{"compound": "chalcopyrite MgSiN2", "space_group": "I-42d", "system": "(110) surface, 9.8 Å film", "method": "DFT-PBEsol", "surface energy σ [J m-2]": 2.22}
{"compound": "ordered Hf0.5Zr0.5O2", "space_group": "I41/a, #88", "system": "(110) face, slab thickness = 7.2 Å", "method": "DFT-PBE", "surface energy σ [J m-2]": 0.92}
{"compound": "AuBe", "space_group": "P213", "system": "(001) surface, 7.0 Å film", "method": "DFT-PBEsol", "surface energy σ [J m-2]": 1.34}
{"compound": "Hf4AuCu", "space_group": "C2/m", "system": "(100) surface, 17.2 Å film", "method": "revPBE", "remark": "doubtful: it includes the strain energy of another functional's geometry", "surface energy σ [J m-2]": 2.79}